compound	symmetry	theory	remark	E_f [eV per atom]	measured
trigonal Be1 Cd5 S4 Te2	P3m1	PBEsol	-	-0.5	-
RuRh2Al3	P-3m1	r2SCAN	-	-1.1	-
orthorhombic Mg2 N3 Ta1	Cmce	PET-OMat-S (machine-learned potential)	-	-0.8	-
Ti2Ru6C	Fm-3m	mBEEF	-	-0.3	-
Rb2CoF6	Fm-3m	r2SCAN	-	-2.5	-
tetragonal Co2 Nb1 Si4 Ta1	P-4m2	SCAN+rVV10	doubtful: it includes the strain energy of another functional's geometry	-0.2	-
rhombohedral Sb2 Te3	R-3c	WC	doubtful: it includes the strain energy of another functional's geometry	0.0	Sb2 Te3 (rhombohedral, R-3m): formation enthalpy -56.5 kJ/mol (298 K)
Sc2Ag2Cu2InSn	P-4m2	r2SCAN	-	-0.3	-